First-principles data

Within DFT (r2SCAN), Eu2BN2Br [R-3m] is found to have a B/G ratio of 2.88, a longitudinal sound velocity of 3.65 km/s, a shear wave velocity of 1.78 km/s, a mean sound speed of 2.00 km/s, a ΘD of 217 K and a κph,min of 0.53 W m⁻¹ K⁻¹. Ta3TeCl7 [P-3m1] was studied in r2SCAN+rVV10, where its volume per atom equals 23.5 A^3/atom.